Simulation summary

When a single silicon impurity atom in CrNiP (Pnma, No. 62) is calculated with r2SCAN (remark: it replaces P; with a chemical potential of -1.84 eV for the replaced atom), the heat of solution from its element is -1.24 eV.
We ran r2SCAN on the TlFe<sub>2</sub>Se<sub>2</sub> (110) surface (Cmcm, No. 63) (Se-terminated, with Tl beneath) and found that its surface energy is 0.59 J/m².
We ran r2SCAN with HSE06 band edges on Ta on Ga's site in Sr2GaTaO6 (I4/m) (remark: further charges may be stable) and found that its emission width at 300 K (hole capture at charge +1) is 0.65 eV.
We ran r2SCAN+rVV10 with HSE06 band edges on Se vacancy in Ra2SrSe3 (P-3m1) (site 2d at 1/3 2/3 0.85) (remark: further charges may be stable) and found that its unpaired electrons (charge +2) is 0.00, its unpaired electrons (charge +1) is 1 and its unpaired electrons (charge 0) is 0.00.
We ran r2SCAN+rVV10 on the (100) surface of C4H3KN2O4 (C2/c) (ending in OH over O, from the bulk band edges) and found that its ionization energy is 6.27 eV.
When the LaRhGe<sub>2</sub> (131) surface (Cmcm, No. 63) (Rh-terminated, with Ge beneath) is calculated with r2SCAN, the tensile surface stress averaged over directions is 0.9 N/m.
We ran r2SCAN with HSE06 band edges on SrSnF<sub>6</sub> (Fm-3m, No. 225) (remark: only lower bounds) and found that its p type limit above valence band is 1.04 eV and its n type limit below conduction band is 1.09 eV.
We ran r2SCAN+rVV10 on TlAgTeO<sub>3</sub> (Iba2, No. 45) and found that its exfoliation energy is 29.5 meV/Å², its exfoliation energy is 69 meV/atom and its layer ionisation energy is 5.12 eV.